Computed values

- dried amorphous SiO2, with strained, exposed Si and 1.4 free OH per nm², C atom (in C8H11O2Si; bonded to H and 2 C; one of 5 alike) of reacted SiPh(OMe)3 (split into C8H11O2Si (on O) and CH3O (on Si)), coverage 0.69 per nm²: PBEsol ΔSCF on r2SCAN+rVV10 geometries (remark: not checked against measurements; one small patch, and a learned potential made the glass; the surface is metastable, as it has a lower form; other products may be lower) core-level C 1s binding-energy shift (relative to C bonded to H and 2 C in gaseous SiPh(OMe)3, a mean over 5 such atoms) -0.62 eV
- hydroxylated α-Al2O3(0001) termination with 15.3 μ-OH/nm², C atom (in C4H13N2Si; bonded to 3 H and N; one of 4 alike) of the adsorbed product of the step O-H* + SiH(NMe2)3 → O-SiH(NMe2)2* + HNMe2, coverage 0.73 per nm²: r2SCAN ΔSCF on r2SCAN+rVV10 geometries (remark: not checked against measurements; the product may have lower forms) ΔE_B(C 1s) relative to gas-phase 3DMAS (C bound to 3 H and N) -0.89 eV, ΔBE_initial(C 1s) vs. C bonded to 3 H and N in SiH(NMe2)3(g) -0.08 eV
- HfO2 (amorphous, bare surface), C atom (in C3H9Si; bonded to 3 H and Si; C-Si 1.85 Å; one of 2 alike) of reacted SiMe3Cl (split into C3H9Si (on O) and Cl (on Hf)), coverage 0.84 per nm²: PBEsol ΔSCF on r2SCAN+rVV10 geometries (remark: not checked against measurements; one small patch, and a learned potential made the glass; other products may be lower) ΔBE(C 1s) vs. C bonded to 3 H and 1 Si in Me3SiCl(g) -1.16 eV